{"compound": "RbIF₂", "space_group": "P6₃/mmc, hexagonal", "method": "LDA", "energy of formation [eV per atom]": -2.14}